crystal  space group  case  functional  tensile surface stress averaged over directions [N/m]
La2IrGa10  I4/mmm  (101) surface, ending in Ga over Ga, Ga, Ga and La  r²SCAN  2.2
orthorhombic VTiP(210) surface  Pnma  terminated by P over Ti  r²SCAN  1.9
tetragonal Tl3Sm5(100) surface  I4/mcm  terminated by Sm over Tl  r²SCAN  -0.2
tetragonal Cu6Sr2P5(107) surface  I4/mmm  terminated by Cu over CuP  r²SCAN  1.1
CePdGa3  Cmcm  (110) surface, ending in Ga over 2 Ga  r²SCAN  1.4
wurtzite-stannite Cu2HgGeS4  Pmn21  (120) surface, ending in Ge over CuS  r²SCAN  -0.1
tetragonal InKTe2(211) surface  I4/mcm  terminated by KIn over Te  r2SCAN+rVV10  0.0
monoclinic PtAgTeO6(110) surface  C2/c  terminated by PtO (out of PtTeO2) over half a plane of O, half a plane of O, TeO (out of PtTeO2) and O  r²SCAN  -0.6